According to a mean-field microkinetic model on RPBE//rev-vdW-DF2 (worse than guessing on published processes), thermal ALD of Ni on Ni(111) from Ni(CH2CHCH2)Cp, then O2, then CH3OH (doses: 10 Pa for 2 s then 100 Pa for 10 s then 100 Pa for 10 s, with 5 s purges) (remark: this model missed its lab check; the model has no sink for the precursor's carbon, so any that stays limits growth; saturation is unsure, as dense layers rebuild the surface; no growth of Ni; that may be false, as this functional puts deposition too far uphill) has a net Ni growth per cycle (300 °C) of 0.00 atoms/nm² and a net Ni growth per cycle (400 °C) of 0.00 atoms/nm².
According to a mean-field microkinetic model on r2SCAN+rVV10//rev-vdW-DF2 (worse than guessing on published processes), thermal ALD of NiSi on Ni/Si-terminated NiSi(010) (axes b < a < c) from Ni(acac)2, then SiCl4, then H2 (doses: 10 Pa for 2 s then 100 Pa for 10 s then 100 Pa for 10 s, with 5 s purges, acac: acetylacetonate) (remark: this model missed its lab check; the precursor already loosens a ligand as it lands; the model has no sink for the precursor's carbon, so any that stays limits growth; saturation is unsure, as dense layers rebuild the surface; self-limited growth, off the film's composition, with solid SiO2 favoured) has a net Ni growth per cycle (400 °C) of 0.20 atoms/nm² and a net Si growth per cycle (400 °C) of 0.10 atoms/nm².